DFT results

## ZrHf2C2N (P3m1, trigonal)
GGA-PBE results
cell volume per atom: 12.4 Å^3/atom